Computed values

crystal & symmetry & system & functional & remark & result \\
\hline
YSc₃Pd₄ & P4/mmm & - & r2SCAN+rVV10 & doubtful: it includes the strain energy of another functional's geometry & ΔH_f -0.90 eV per atom \\
Y3BiO & Pm-3m & - & PBEsol & - & near-Fermi-level density of states (DOS, window half-width ≈ 0.4 eV) 0.965 states/eV per atom; highest Γ-point phonon frequency of the simulation cell 356.8 cm^-1 \\
B3 beryllium sulfide & - & +2% uniaxial deformation along [110] & PBEsol & without LO-TO splitting & highest-frequency Γ mode without LO–TO splitting 573 cm^-1 \\
MgLaCuP₂ & P3m1 & - & LDA & - & second-order elastic constant C13 58.52 GPa; second-order elastic constant C33 142.3 GPa; second-order elastic constant C44 42.14 GPa; ν_H 0.275; polycrystalline longitudinal elastic wave velocity v_l 5.540 km/s; transverse sound velocity v_t of the polycrystalline aggregate 3.087 km/s \\